DFT results

crystal	symmetry	method	shear modulus G [GPa]	elastic modulus [GPa]	measured
Ir1 Re3 Y2	#166	DFT (r2SCAN)	60	163	-
NbFeSn	P-62m	DFT (r2SCAN)	61	160	-
rock-salt barium oxide	#225	DFT (r2SCAN)	37	96	shear modulus = 36.7 GPa
Mn1 Os1 Ru1 Sn1	#216	DFT (r2SCAN)	111	286	-
Ca2 O3	#13	r²SCAN+rVV10	57	146	-
BaSc2Zr2Sb2S	I4/mmm	DFT (r2SCAN)	35	91	-
Lu1 Ru4 Sc2 W1	#166	DFT (r2SCAN)	93	238	-
Cd1 Hg1 Li4 S8 Sn2	#111	r²SCAN+rVV10	17	45	-